Computed values

Formula, Space group, System, Method, Remark, Result
Br6Na2U, "P-3m1, trigonal", -, r²SCAN+U, -, phonon free energy at 50 K 17 meV atom⁻¹; phonon free energy at 100 K 8 meV atom⁻¹; phonon free energy at 200 K -25 meV atom⁻¹; phonon free energy at 298 K -69 meV atom⁻¹; phonon free energy at 600 K -248 meV atom⁻¹; phonon free energy at 1000 K -546 meV atom⁻¹
HfS6Zr, "Pm, monoclinic", electrons as charge carriers, r²SCAN + spin-orbit coupling, -, "S (900 K, doping 1e+18 cm⁻³) -657 uV/K; S (900 K, doping 1e+19 cm⁻³) -461 uV/K; S (900 K, doping 1e+20 cm⁻³) -266 uV/K; S (900 K, doping 1e+21 cm⁻³) -117 uV/K"
AgGaMg2S4, "I-42m, tetragonal", -, r2SCAN, -, electronic part of the relative permittivity (ε_el) 4.77; lattice contribution to the static dielectric constant 2.55; n 2.18; birefringence magnitude 0.063; R (below E_g) 0.138; electronic polarisability 23.5 Å³ per formula unit
KLiMnO2, "C2/m, monoclinic", -, HSE06, -, electronic part of the relative permittivity (ε_el) 3.17; n 1.78; birefringence magnitude 0.057; R (below E_g) 0.079; electronic polarisability 6.72 Å³ per formula unit
BaAl4S7, Pmn21, holes, r²SCAN + spin-orbit coupling, -, "S (300 K, doping 1e+18 cm⁻³) 618 uV/K; S (300 K, doping 1e+19 cm⁻³) 419 uV/K; S (300 K, doping 1e+20 cm⁻³) 222 uV/K; S (300 K, doping 1e+21 cm⁻³) 48 uV/K"
AgCsS3U, "Cmcm, orthorhombic", -, r²SCAN+rVV10, -, enthalpy of formation -1.43 eV/atom
Cu2Mg3P4Zn2, "P-3m1, trigonal", holes, r²SCAN + spin-orbit coupling, "The undoped crystal's own electrons and holes change the coefficient by 10 μV/K or more up to 10²⁰ per cm³ at 300 K, up to 10²⁰ at 600 K and up to 10²⁰ at 900 K, and the second set's often at heavier doping and lower temperature too. Those values, of which some even have their sign reversed, hang on the overlap, and on giving electrons and holes the same relaxation time. r2SCAN can close a real gap. HSE06 gives these bands a gap of 0.13 eV", "S (600 K, doping 1e+18 cm⁻³) -13 uV/K; S (600 K, doping 1e+19 cm⁻³) -10 uV/K; S (600 K, doping 1e+20 cm⁻³) 18 uV/K; S (600 K, doping 1e+21 cm⁻³) 40 uV/K"
perovskite CuF3Rb, "I4/mcm, tetragonal", -, r2SCAN, without LO-TO splitting, ω_max(Γ) 488 cm-1